When the protonolysis reaction ScBr3 + (CH3)2NNH2 → Sc(CH3N(CH3)NH)Br2 + HBr in the gas phase is calculated with collision-limit rate theory on CCSD(T)//ωB97X-D3(BJ) (remark: the same calculation in ωB97M-V missed its lab check on rates; no saddle was found, and the real rate may be far lower; the pair may be trapped as a complex), the log10 of an upper limit on the rate constant (cm³ molecule⁻¹ s⁻¹) at 100 °C in the high-pressure limit is -10.6, the log10 of an upper limit on the rate constant (cm³ molecule⁻¹ s⁻¹) at 200 °C in the high-pressure limit is -10.6, the log10 of an upper limit on the rate constant (cm³ molecule⁻¹ s⁻¹) at 300 °C in the high-pressure limit is -10.5 and the log10 of an upper limit on the rate constant (cm³ molecule⁻¹ s⁻¹) at 400 °C in the high-pressure limit is -10.5.
We ran harmonic transition-state theory on optB88-vdW//rev-vdW-DF2 on the reaction HfCp(NH)Cl3* → HfCp(NH)Cl2* + Cl* on Hf/N-terminated HfN(100) (remark: the same calculation in rev-vdW-DF2 missed its lab check on barriers; the saddle has no imaginary mode on a rigid slab) and found that its 200 °C forward rate constant, log10(k/s⁻¹) is 6.5, its 300 °C forward rate constant, log10(k/s⁻¹) is 7.6, its 400 °C forward rate constant, log10(k/s⁻¹) is 8.3 and its log10 of the site-normalized backward rate constant in s⁻¹ at unit coverages, 300 °C is 7.3.
We ran r²SCAN on an O atom (bonded to 3 Ga; 2.65 Å from the defect) (the higher in shift of 2 such) at an O vacancy holding one H (charge +1; as H on metal; the missing O was bonded to 3 Ga; nearest metals Ga at 1.9 Å, Ga at 1.9 Å, Ga at 2.2 Å, Ga at 3.2 Å and Ga at 3.4 Å) in Ga2O3 in the amorphous phase (remark: not checked against measurements; a learned potential made the glass; without the cell's charged background, about 0.2 eV higher per unit of positive charge; with the core hole its sign may differ) and found that its O 1s binding energy shift in the initial-state approximation, relative to the O mean in the pristine film is 0.65 eV and its initial-state O 1s core-level binding energy shift relative to the same atom in the defect-free structure is 0.58 eV.
When adsorbed SiH3N(CH3)2 on the silicon-terminated (10-12) surface of TaSi2 already bearing 7.9 CH3O per square nanometer (1.53 nm² cell) is calculated with rev-vdW-DF2 (remark: the surface itself rearranges; the layer rearranges into a lower form than its reference; an adsorbed state may be short-lived; it may split as it lands; the layer has a lower arrangement that the search missed; the search may have missed a lower arrangement of the layer; may include a further rebuilding of the surface), the intra-adsorbate C–N bond length is 1.46 Å, the intra-adsorbate N–Si bond length is 1.74 Å and the r_max(Si–H), adsorbate-internal bonds is 1.50 Å.
We ran r2SCAN ΔSCF on amorphous In-Ga-Zn oxide (In:Ga:Zn = 2:1:3) (defect-free, quenched sample 6) (remark: such values missed their lab check; a learned potential made the glass) and found that its mean O 1s − In 3d core-level binding energy difference minus that of crystalline In2O3 is 0.10 eV, its shift of the average ΔBE (O 1s − Ga 2p) from its value in crystalline β-Ga2O3 is -0.50 eV and its mean O 1s − Zn 2p core-level binding energy difference minus that of crystalline ZnO is -0.45 eV.
When an unsupported Ø 1.49 nm nanowire with [10-10] axial orientation, made of CW (space group P-6m2) (84 atoms per repeat, as W42C42) is calculated with r²SCAN (remark: magnetic here, unlike the bulk, perhaps spuriously), the mean bond-length relaxation (d_relaxed − d_ideal)/d_ideal from the ideal cut is -1.6 % and the maximum internuclear distance across the wire is 14.0 Å.
We ran transition-state theory on RPBE//r2SCAN+rVV10 on the ligand transfer F* + GaCl3 → Cl* + GaFCl2, which hands Cl to a top Al atom (originally bonded to 2 O and 2 F) on fluorinated α-Al2O3(0001) with 10.2 F/nm² (1.37 nm² cell) (remark: r2SCAN+rVV10 missed its lab check on barriers; a higher saddle may lie on the way; the starting site has a lower form) and found that its lg(r/s⁻¹) per free surface site at 150 °C, starting from the gas at a pressure of 1 Torr is -7.8, its lg(r/s⁻¹) per free surface site at 250 °C, starting from the gas at a pressure of 1 Torr is -6.2, its lg(r/s⁻¹) per free surface site at 350 °C, starting from the gas at a pressure of 1 Torr is -5.1 and its common logarithm of the elementary-step rate constant in s⁻¹ at 150 °C, referenced to the adsorbed state is 3.3.
When an ordered monolayer of the carboxylic acid C7H5F9O2 (R-COOH → RCOO* + ½ H2, R = 1H,1H,2H,2H-perfluorohexyl) on bare Mo(110) (2.38 molecules per nm², 1 per cell) is calculated with rev-vdW-DF2 (remark: this kind of calculation missed its lab check; a carboxylate has bent over, and binds through its carbon too), the coating thickness t (highest atom of the surface before coating to highest atom of the monolayer, H ignored) is 7.1 Å.
When an O atom (neighbours Ga at 1.85 Å (which has 4 O), Zn at 1.94 Å (4 O), Zn at 1.99 Å (4 O); 2.36 Å from the defect) at an O vacancy (charge +2; the missing O was bonded to 1 Ga and 2 Zn; nearest metals Zn at 2.0 Å, Zn at 2.7 Å, Ga at 2.7 Å, Zn at 2.8 Å and Zn at 3.0 Å) in amorphous Ga-Zn-O with Ga:Zn = 1:5 is calculated with r2SCAN ΔSCF (remark: not checked against measurements; a learned potential made the glass; includes a lasting rearrangement of the glass; without the cell's charged background, about 0.2 eV higher per unit of positive charge), the O 1s core-level shift (CLS) from the mean O binding energy in the pristine film is 0.05 eV.
We ran r2SCAN+rVV10 on the etch step *NH2 + *NH → *N + NH3(g) (NH3 forming from NH2 and a neighbouring NH; once the site has reacted with 3 HF) on pristine TiN(100) surface (1.16 nm² cell) (remark: not checked against measurements; a higher saddle may lie on the way; the initial surface may have a lower form; the reference surface relaxed to a lower form; the saddle covers only a later part of the step; the saddle covers only part of the step) and found that its reverse barrier from the adsorbed products is 1.45 eV.
When an extra C atom in amorphous Ti35Si22N43 (in one cell, at the most stable site, with nearby atoms Si 1.85, Si 1.85, Si 1.86, Si 1.88 Å away, without zero-point energy) is calculated with PBEsol on rescaled r2SCAN geometries (remark: not checked against measurements; a most stable site has a host atom moved to another place, and a lower one may have been missed; a learned potential made the glass), the per-atom solution energy at the ground-state site, relative to diamond is -0.18 eV.
We ran HSE06 on r2SCAN geometries on an In atom (bonded to 6 O; 3.37 Å from the defect) at interstitial H (charge +1; as a hydroxyl; nearest metals Ga at 2.4 Å, Ga at 2.5 Å, Zn at 2.8 Å, In at 3.4 Å and Zn at 3.5 Å) in amorphous In-Ga-Zn oxide (In:Ga:Zn = 1:3:6) (remark: such values missed their lab check, which had only other elements; a learned potential made the glass) and found that its ¹¹⁵In NQCC (C_Q) is 113 MHz.
We ran r²SCAN on an O atom (bonded to 2 Ga and 1 Zn; 3.32 Å from the defect) at interstitial H (charge -1; as H on metal; nearest metals Ga at 1.6 Å, Zn at 1.8 Å, Ga at 3.0 Å, Ga at 3.1 Å and Ga at 3.2 Å) in amorphous Ga-Zn oxide (Ga:Zn = 2:1) (remark: not checked against measurements; a learned potential made the glass; usually not the lowest form at this charge; includes a lasting rearrangement of the glass; without the cell's charged background, about 0.2 eV higher per unit of positive charge; with the core hole its sign may differ) and found that its O 1s binding energy shift in the initial-state approximation, relative to the O mean in the pristine film is -0.59 eV and its initial-state O 1s core-level binding energy shift relative to the same atom in the defect-free structure is -0.07 eV.
When a surface W atom (bonded to H and 10 W; level with the adsorbate-free surface's top heavy atom; one of 3 alike) beside reacted H2Se (split into Se (on W) and 2 × H (on W)) on adsorbate-free W(110) (coverage 0.88 per nm²) is calculated with r2SCAN+rVV10 (remark: other products may be lower), the r(W-H) is 1.91 Å, the minimum W–W bond length is 2.68 Å and the length of the longest tungsten–tungsten bond is 3.16 Å.
When monoclinic (P21/c) ZrO2 with La on 9.38% of the cation sites and V on 9.38% of the cation sites (stress-free, one quasi-random Zr26La3V3O64 cell) is calculated with r²SCAN (remark: not checked against measurements; the polar phase is strongly distorted), the ΔE relative to the polar Pca2_1 phase is 9.4 meV per formula unit.
We ran RPBE on r2SCAN geometries on silver diffusion by exchange with a vacancy in AlCTa2 (space group P6_3/mmc) (on Al's site, paired with a vacancy of Al) (remark: not checked against measurements) and found that its solute–vacancy binding energy (positive = attractive) is -0.10 eV.